First-principles data

According to PBEsol, Cd2Zn2S3Se (Cmm2) (+1.2% uniaxial strain along [010]) has an average volume per atom of 22.7 Å³ per atom. At the r2SCAN level, Pd3CaSr2Si6 (C2/m) shows an average volume per atom of 20.3 Å³ per atom.